When the (010) surface of MgCdS2 [Cm] (6.1 Å film) is calculated with GGA-PBEsol, the ionization energy is 6.07 eV. We ran r2SCAN+SOC on V11Pt (001) [Immm] (t_film = 6.2 Å) and found that its density of states within about 0.2 eV of the Fermi energy is 1.410 states/eV per atom. We ran GGA-PBEsol on HfRhAs [P-62m] and found that its bulk modulus B_0 is 196 GPa. When ZrFe2OsB2 [Cmmm] is calculated with GGA-PBEsol, the magnetization M is 0.37 μ_B/atom. When Sb2Ga2O4SeS [I4mm] is calculated with GAM, the E_form is -0.98 eV per atom. We ran HSE on RbSnCl2I (110) [P-1] (t_film = 13.8 Å) and found that its ionization energy is 6.54 eV. We ran HSE on In2Ga3P2Sb3 (010) [Cm] (t_film = 4.2 Å) and found that its calculated band gap is 1.98 eV. We ran r²SCAN on MgZn2Se2Te (010) [Cm] (t_film = 4.2 Å) and found that its electron affinity (EA) is 2.94 eV.